Formula; Space group; Theory; Result
HfZrTiNi2Pd2As4; Pm; DFT (r2SCAN); Fermi-level DOS including spin-orbit effects 0.11 per eV per atom
Hf₂V₃Ga₄; P2₁/c; DFT (r2SCAN); Fermi-level DOS including spin-orbit effects 0.31 per eV per atom
Ca₂IrSi₂; P4/mbm; DFT (r2SCAN); "Fermi-level DOS including spin-orbit effects 0.32 per eV per atom; E_coh (SOC) 4.66 eV per atom"
GdAu; Pm3̄m; DFT (r2SCAN); Fermi-level DOS including spin-orbit effects 0.51 per eV per atom
MgHf₂ZrN; P4/mmm; DFT (r2SCAN); "Fermi-level DOS including spin-orbit effects 0.60 per eV per atom; E_coh (SOC) 5.57 eV per atom"
BaMg₂PtZn; I4mm; DFT (r2SCAN); Fermi-level DOS including spin-orbit effects 0.52 per eV per atom
LaMg₂Cu₂Sn₂; R3̄m; DFT (r2SCAN); Fermi-level DOS including spin-orbit effects 0.24 per eV per atom
CaRhPt₂B; P4/mmm; DFT (r2SCAN); "Fermi-level DOS including spin-orbit effects 0.07 per eV per atom; E_coh (SOC) 5.43 eV per atom"
La₂Pd₂Pt₆Sb; Amm2; DFT (r2SCAN); Fermi-level DOS including spin-orbit effects 0.46 per eV per atom
La₃Ir₈Sn; R3m; DFT (r2SCAN); Fermi-level DOS including spin-orbit effects 0.83 per eV per atom
Co₂Ir; Immm; DFT (r2SCAN); "Fermi-level DOS including spin-orbit effects 0.81 per eV per atom; E_coh (SOC) 5.16 eV per atom"
CaIrInSn; Cmc21; DFT (r2SCAN); Fermi-level DOS including spin-orbit effects 0.41 per eV per atom
MgGa₆Sn₂; C2/m; DFT (r2SCAN); Fermi-level DOS including spin-orbit effects 0.36 per eV per atom
HoPdSn; Pnma; DFT (r2SCAN); Fermi-level DOS including spin-orbit effects 0.41 per eV per atom
Ag14SnGe; Amm2; DFT (r2SCAN); Fermi-level DOS including spin-orbit effects 0.26 per eV per atom
Sn₄SbAsTe₂; P2/m; r²SCAN+rVV10; Fermi-level DOS including spin-orbit effects 0.56 per eV per atom
CaRh6Sn3Si; P-6m2; DFT (r2SCAN); Fermi-level DOS including spin-orbit effects 0.52 per eV per atom
Sr₆AlSb₂; P6̄2m; r²SCAN+rVV10; Fermi-level DOS including spin-orbit effects 0.32 per eV per atom
NdNi2Bi2; P4/nmm; DFT (r2SCAN); Fermi-level DOS including spin-orbit effects 0.43 per eV per atom
CrAu3; I4/mmm; DFT (r2SCAN); Fermi-level DOS including spin-orbit effects 0.20 per eV per atom
Ti₂WGa₂; P4/mbm; DFT (r2SCAN); Fermi-level DOS including spin-orbit effects 0.57 per eV per atom
Y₂Pt₃CuGa₄; P4̄m2; DFT (r2SCAN); Fermi-level DOS including spin-orbit effects 0.50 per eV per atom
Sc4SbN2S; P-6m2; DFT (r2SCAN); Fermi-level DOS including spin-orbit effects 0.54 per eV per atom
Ba₂CaAg₃Sn₄; P4̄m2; DFT (r2SCAN); Fermi-level DOS including spin-orbit effects 0.62 per eV per atom